* VW₃CN₃ (P3m1): r2SCAN average DOS within approximately ±0.2 eV of the Fermi level 0.416 states/eV per atom
* NbRu₃B (Pm-3m): SevenNet-l3i5 (machine-learned potential) formation energy per atom -0.21 eV per atom
* BaCaAg₂Sn₂ (Imm2), -1.5% (100) biaxial strain: r²SCAN+SOC average DOS within approximately ±0.2 eV of the Fermi level 0.269 states/eV per atom, E_strained − E_unstrained 3.089 meV per atom, ⟨σ_∥⟩ (tension positive) -1.220 GPa
* Zr₃C₂As (P6₃/mmc): r2SCAN average DOS within approximately ±0.4 eV of the Fermi level 0.305 states/eV per atom
* magnesium orthogermanate (Fd-3m), biaxially strained by +2% in the (001) plane, cell otherwise fixed: GLLB-SC theoretical energy gap 5.87 eV; vs observed: Mg2GeO4 (spinel, Fd-3m): optical gap 5.1 eV (film, spectroscopic ellipsometry)
* Cs₄Ag₂PAs (Amm2): r2SCAN (remark: doubtful) average ε_∞ 6.106, polarization-averaged long-wavelength refractive index 2.471
* TiSiC₂ (P3m1): LDA (remark: without LO-TO splitting) ω_max(Γ) 730 1/cm
* HfTiMoPd (P4mm): vdW-DF3-opt2 theoretical energy gap 0.00 eV
* ZnIr₂Sn₂ (P-3m1): PBEsol formation energy per atom -0.20 eV per atom
* Ca₂MgNP (P4/mmm): MS1 formation energy per atom -0.96 eV per atom
* Hf₃CN₂ (P-3m1): r2SCAN bulk resistivity at room temperature 14.1 micro-ohm cm
* TiMo3S5Se3 (P3m1): PBEsol average DOS within approximately ±0.4 eV of the Fermi level 0.511 states/eV per atom
* MgZn₂O₃ (I4/mmm), +1.5% (001) biaxial strain: PET-MAD-S 1.6 (machine-learned potential) V/N 9.7 Å³/atom
* LuTeCl (P4/nmm): PBEsol D_calc 8.002 g cm⁻³, average nearest-neighbor distance 2.904 Å, unit-cell edge length a 4.239 Å, c-axis lattice parameter 7.806 Å, mean bond length between the Lu site and its 9 nearest neighbours 3.001 Å
* Ru2SiP (P4/mmm): r2SCAN V/N 12.5 Å³/atom
* NaMgAsO₄ (I-4): WC formation energy per atom -1.83 eV per atom